Calculated properties

PdTe₅ in C2/m, No. 12, -2% biaxial strain in the (001) plane | PBEsol (remark: doubtful: it relaxed to a cell whose proportions differ from the given one's by over 8%) | power reflection coefficient at 589 nm 81.52 % | RI at 589 nm 1.659 | extinction coefficient at 589 nm 5.370 | RI at 193 nm 1.850 | extinction coefficient at 193 nm 1.722
GeSnSTe in I4̄m2, No. 119 | r2SCAN | power reflection coefficient at 589 nm 68.10 % | RI at 589 nm 4.371 | extinction coefficient at 589 nm 5.095 | RI at 193 nm 1.119 | extinction coefficient at 193 nm 1.474
CoTi3Cu4 in P4mm, on the lattice of CoNi3Cu4 | PBEsol | power reflection coefficient at 589 nm 63.52 % | RI at 589 nm 3.038 | RI at 193 nm 1.095
Ta2Zn in Fmmm, +2% uniaxial strain along [010] | PBEsol | power reflection coefficient at 589 nm 54.52 % | RI at 589 nm 3.098 | extinction coefficient at 589 nm 3.233 | RI at 193 nm 1.483 | extinction coefficient at 193 nm 2.577
AlB2-type NbB₂, +4.5% shear strain between [11-20] and [0001] | LDA | power reflection coefficient at 589 nm 69.40 % | RI at 589 nm 2.115 | extinction coefficient at 589 nm 4.236 | RI at 193 nm 2.480 | extinction coefficient at 193 nm 2.179
Sn2BiSbSe2S3 in Cm | LDA | power reflection coefficient at 589 nm 56.19 % | RI at 589 nm 3.997 | extinction coefficient at 589 nm 3.395 | RI at 193 nm 1.077 | extinction coefficient at 193 nm 1.615
PTeSe₃ in P2₁/m, No. 11, at 6 GPa | MS2 | power reflection coefficient at 589 nm 43.53 % | RI at 589 nm 2.928 | extinction coefficient at 589 nm 2.305 | RI at 193 nm 1.142 | extinction coefficient at 193 nm 2.303
Ga₆As₃P₂Sb in Cm, No. 8, +3% uniaxial strain along [001] | LDA | power reflection coefficient at 589 nm 44.28 % | RI at 193 nm 0.968 | extinction coefficient at 193 nm 2.436
ZrPdGe2 in P4/nmm | PBEsol | power reflection coefficient at 589 nm 62.69 % | RI at 589 nm 2.965 | extinction coefficient at 589 nm 4.008 | RI at 193 nm 1.536 | extinction coefficient at 193 nm 2.184
Nb₃W₄Mo in P4/mmm, No. 123, -2% uniaxial strain along [110] | r2SCAN | power reflection coefficient at 589 nm 56.94 % | RI at 589 nm 3.306 | extinction coefficient at 589 nm 3.488 | RI at 193 nm 1.101 | extinction coefficient at 193 nm 3.392
Hf₃In₂ in R3̄m, No. 166, at 1 GPa | PBEsol | power reflection coefficient at 589 nm 51.12 % | RI at 589 nm 3.474 | extinction coefficient at 589 nm 2.901 | RI at 193 nm 1.309 | extinction coefficient at 193 nm 2.259
HfTi₂C in Cmmm, No. 65 | PBEsol | power reflection coefficient at 589 nm 52.59 % | RI at 589 nm 2.659 | extinction coefficient at 589 nm 3.007 | RI at 193 nm 1.443 | extinction coefficient at 193 nm 2.024